Computed values

PET-MAD (a learned potential) run on O-decorated Σ9(114) GB of Mo (interstitial position 2) finished: per-defect segregation energy = -2.06 eV, grain boundary energy = 0.28 J/m², excess free volume = 0.436 Å
PET-MAD (a learned potential, grain ang: 16, relaxed ang: 12) run on (10-13) grain boundary in ruthenium with sulfur replacing the host atoms at both the open site and the compact site finished: per-defect segregation energy = -0.284 eV, excess free volume = 1.26 Å
LDA (Quantum ESPRESSO, on a learned potential's structure) run on Σ11(113) GB in Mo with interstitial C at site 1 finished: per-defect segregation energy = -2.78 eV, grain boundary energy = 0.64 J/m²
PET-MAD (a learned potential) run on Σ9(221) grain boundary in Cu with C in hole 1 and C in hole 3 and O for its roomy atom and S for its tight atom, in a 3-fold cell finished: per-defect segregation energy = -0.583 eV, grain boundary energy = 0.226 J/m², excess free volume = 0.867 Å
PET-MAD (a learned potential) run on Ir Σ9(114) grain boundary with a vacancy at the loose site finished: per-defect segregation energy = -1.02 eV, grain boundary energy = 1.79 J/m², excess free volume = 0.394 Å
PET-MAD (a learned potential) run on a Σ3(111) grain boundary in Rh with B in hole 1 finished: per-defect segregation energy = -0.132 eV, excess free volume = 0.903 Å
r2SCAN (VASP, on a learned potential's structure, coarse mesh) run on a Σ11(113) grain boundary in Ir with P for its roomy atom finished: per-defect segregation energy = -1.66 eV, grain boundary energy = -1.53 J/m²
PET-MAD (a learned potential, grain ang: 16, relaxed ang: 12) run on Σ13(510) grain boundary in Ir (second structure) with Cl at interstitial site 1 and substitutional Cl at the loose site finished: per-defect segregation energy = -3.37 eV, excess free volume = 1.32 Å
PET-MAD (a learned potential) run on Ru (10-11) grain boundary with C at interstitial site 1 and substitutional S at the loose site in a 2-fold supercell finished: per-defect segregation energy = -0.213 eV, grain boundary energy = 0.14 J/m², excess free volume = 0.821 Å
PET-MAD (a learned potential) run on Cu Σ11(113) grain boundary with O at interstitial site 1 and C substituted at the loose site finished: per-defect segregation energy = -0.859 eV, grain boundary energy = -2.26 J/m², excess free volume = 2.26 Å
PET-MAD (a learned potential) run on Σ = 7 (123) copper grain boundary with one sulfur solute atom on its most confined substitutional site finished: per-defect segregation energy = -0.871 eV, grain boundary energy = 0.34 J/m², excess free volume = 0.798 Å
r2SCAN (our DFT code, relaxing) run on Σ27(552) grain boundary in Mo with S for its roomy atom and its tight atom taken out finished: per-defect segregation energy = -1.93 eV, excess free volume = 0.971 Å, GB resistance-area product (RA) = 1.112 fΩ m²
PET-MAD (a learned potential) run on W Σ3(112) GB with C (site 1) and B (site 3) interstitials plus substitutional S (large-volume site) in a 2× supercell finished: per-defect segregation energy = -1.62 eV, excess free volume = 1.10 Å
PET-MAD (a learned potential) run on a (10-14) grain boundary in Ru, second form, with C in hole 2 and C in hole 3 and its roomy atom taken out finished: per-defect segregation energy = -1.01 eV, grain boundary energy = 1.15 J/m², excess free volume = 1.01 Å
PET-MAD (a learned potential) run on Σ11(113) GB in Cu with interstitial C at site 1 finished: per-defect segregation energy = -0.0312 eV, grain boundary energy = 0.297 J/m², excess free volume = 0.440 Å
PET-OMATPES (a learned potential) run on Σ19(331) grain boundary in Co with substitutional B at the loose site finished: per-defect segregation energy = -1.06 eV, grain boundary energy = 0.118 J/m², excess free volume = 0.591 Å